| Formula | Case | Method | Remark | Result |
|---|---|---|---|---|
| CO2(ads) → CO(ads) + O(ads) on Ir(111) at a CH precoverage of 3.9 nm⁻² | surface cell area 1.03 nm² | optB88-vdW//rev-vdW-DF2 | not checked against measurements | reaction energy E_rxn, non-interacting separate adsorbates -0.27 eV |
| bare W(110) | reaction [C2H5S]* + HfCl4 → Cl* + [C2H5S]HfCl3* at a full inhibitor layer of ethanethiol (bound by EtSH → C2H5S* + ½ H2; 6.1 per nm²), less one molecule per cell,, 1.48 nm² cell | optB88-vdW//r2SCAN+rVV10 | not checked against measurements | energy change of reaction from isolated reactants to adsorbed products -1.02 eV |
| SiHOH_ads → SiOH_ads + H_ads step on the Ru/Si-terminated surface of CsCl-type RuSi(110) | - | optB88-vdW//rev-vdW-DF2 | not checked against measurements | reaction energy E_rxn, non-interacting separate adsorbates -0.08 eV |
| reaction TiCpCl3* + H* → TiCpCl2* + HCl* on Si-terminated C54-TiSi2(111) | - | optB88-vdW//rev-vdW-DF2 | this method puts whole depositions too far uphill | reaction energy E_rxn, non-interacting separate adsorbates 0.85 eV |